DFT results

Task: estimate the PET-MAD-S 1.6 (machine-learned potential) result for Zn4S2SeTe [P-4m2].
Answer: bulk modulus 63 GPa

Task: estimate the PET-OMAD-S (machine-learned potential) result for rhombohedral HfNbC [R3m].
Answer: bulk modulus 157 GPa

Task: estimate the r2SCAN result for tetragonal TiSi4C5 [I-4m2].
Answer: bulk modulus 212 GPa

Task: estimate the PBEsol result for orthorhombic Y2Ir2Cu [Immm].
Answer: bulk modulus 137 GPa

Q: What does PBEsol give for rhombohedral CdTlAsSe [R3m]?
A: The bulk modulus is 49 GPa.

Q: What does MACE-MPA-0 (machine-learned potential) give for TaMoSi4C6 [P3m1]?
A: The bulk modulus is 186 GPa.

Task: estimate the PBEsol result for monoclinic ordered MgPb2S1.5Se1.5 [Cm].
Answer: bulk modulus 60 GPa

Q: What does PET-OMat-S (machine-learned potential) give for tetragonal ScHfZnCd [P4mm]?
A: The bulk modulus is 85 GPa.

Q: What does MACE-MPA-0 (machine-learned potential) give for rhombohedral Pb3SnS2Se2 [R-3m]?
A: The bulk modulus is 47 GPa.

Q: What does PET-OMat-S (machine-learned potential) give for BaBiSe3 [C2/m]?
A: The bulk modulus is 22 GPa.

Task: estimate the PBEsol result for orthorhombic ScV5 [Cmmm].
Answer: bulk modulus 142 GPa

Q: What does PBEsol give for monoclinic Ba2TcH7 [Cm]?
A: The bulk modulus is 38 GPa.

Task: estimate the PET-OMat-S (machine-learned potential) result for triclinic MnCr2Te4 [P-1].
Answer: bulk modulus 43 GPa

Q: What does MEAM (force field) give for orthorhombic Co4Ni [Immm]?
A: The bulk modulus is 201 GPa.

Task: estimate the PET-OMAD-S (machine-learned potential) result for orthorhombic Cs2PtS2 [Immm].
Answer: bulk modulus 36 GPa

Task: estimate the rigid-ion Morse (force field) result for Ba3ZnO4 [R-3c].
Answer: bulk modulus 60 GPa